Task: estimate the RPBE-D3//r²SCAN+rVV10 result for MeOH adsorbed on α-quartz SiO2(10-10) with 7.6 vicinal silanols per nm² (molecular adsorption, coverage 0.76 nm⁻²) (remark: the same calculation in r2SCAN+rVV10 missed its lab check).
Answer: energy of adsorption, negative when adsorption is favorable -0.61 eV

Task: estimate the optB88-vdW//rev-vdW-DF2 result for cyclic surface species [CH(SiCl₃)CHCHCHCH] on the Si termination of Mo₅Si₃(110) (remark: the same calculation in rev-vdW-DF2 missed its lab check).
Answer: Ead (negative = bound) -1.68 eV and formation energy w.r.t. HCl(g) + SiH₄(g) + CH₄(g) + H₂(g) 1.64 eV